Simulation summary

Sc2Te (space group Pnma), T = 300 K; DFT-r2SCAN; third- to second-order force ratio F_3/F_2 in percent at classical thermal displacements: 18; percentage share of four-phonon interactions in the scattering of heat-conducting phonons: 5; percentage of κ_lat carried by phonon coherences: 10